First-principles data

B3LYP-D4/C-PCM with no outer waters gives [MoCl(OH)2(H2O)3] dissolved in water (spin-3/2 octahedral complex) a r(Mo–Cl) of 2.450 Å, a Mo–OOH distance of 2.032 Å, a minimum Mo–O(H2O) bond distance of 2.230 Å and a Mo–H2O bond length (max) of 2.257 Å. B3LYP-D4/C-PCM with no outer waters predicts that [MoCl2(H2O)4]⁺ dissolved in water (spin-3/2 octahedral complex) has a r(Mo–Cl) of 2.421 Å and a Mo–O(water) bond distance of 2.163 Å. B3LYP-D4/C-PCM with no outer waters gives the MoO3Cl2(H2O)²⁻ ion in water solution (distorted octahedron, spin multiplicity 1) a r(Mo–Cl) of 2.661 Å, a shortest bond length from Mo to oxo of 1.735 Å, a longest bond length from Mo to oxo of 1.742 Å and a Mo–O(water) bond distance of 2.428 Å. B3LYP-D4/C-PCM with no outer waters gives the MoCl2(OH)4²⁻ ion in water solution (octahedral, S = 1) a r(Mo–Cl) of 2.472 Å and a Mo–OOH distance of 2.014 Å.